DFT results

[HSE12] AgCuZnSiSe₄ (space group I-4), +0.5% biaxial strain in the (100) plane: calculated direct gap Eg,dir = 1.804 eV, strain energy Es = 0.247 meV/atom, avg. in-plane stress (+ = tension) = 0.345 GPa
[PBEsol] Zr₄AgGa (space group I422): resistivity–mean free path product in the basal plane = 23.39 10⁻¹⁶ Ω m², ρλ along the c-axis = 13.45 10⁻¹⁶ Ω m², isotropic Poisson ratio (VRH) = 0.371, longitudinal sound speed in the polycrystalline material = 4.619 km s⁻¹, vt (polycrystal) = 2.093 km s⁻¹, θD^el = 258.4 K
[TM] InP (space group Fm-3m), on the lattice of ScP: density of states within about 0.2 eV of the Fermi energy = 0.450 states/eV per atom, ⟨vF⟩ = 7.358 10⁵ m/s
[PET-OMAD-S (machine-learned potential)] MgHf3N (space group Pm-3m): longitudinal sound speed in the polycrystalline material = 4.460 km s⁻¹, vt (polycrystal) = 2.417 km s⁻¹, θD^el = 310.4 K
[r2SCAN] NiAs-type ScTe (space group P6₃/mmc) (remark: doubtful): ⟨vF⟩ = 2.974 10⁵ m/s
[r2SCAN] LiInF4 (space group Cmmm): directionally averaged hole effective mass (harmonic mean) = 1.753 mₑ
[PET-OMAD-S (machine-learned potential)] CdAlBiSe (space group R3m): C44 = 14.92 GPa, isotropic Poisson ratio (VRH) = 0.329, longitudinal sound speed in the polycrystalline material = 3.366 km s⁻¹, vt (polycrystal) = 1.701 km s⁻¹, θD^el = 183.0 K
[PBEsol] LaAu₂GeSi (space group I4mm): C33 = 178.4 GPa, C44 = 63.04 GPa, isotropic Poisson ratio (VRH) = 0.307, longitudinal sound speed in the polycrystalline material = 4.094 km s⁻¹, vt (polycrystal) = 2.161 km s⁻¹, θD^el = 266.4 K